Computed values

[harmonic transition-state theory on optB88-vdW//rev-vdW-DF2] Si2H6* → SiH3SiH2* + H* on Rh(111) already carrying 11.9 × 10¹⁴ F adatoms/cm², slab area 1.01 × 10⁻¹⁴ cm² per cell (remark: the same calculation in rev-vdW-DF2 missed its lab check on clean surfaces' barriers; the saddle has no imaginary mode on a rigid slab; may be too fast, as any rise to the separated fragments isn't counted; a reactant or product has no intact minimum): log10 of the reaction probability per collision from the gas (300 °C, if the layer doesn't block it) = 0.0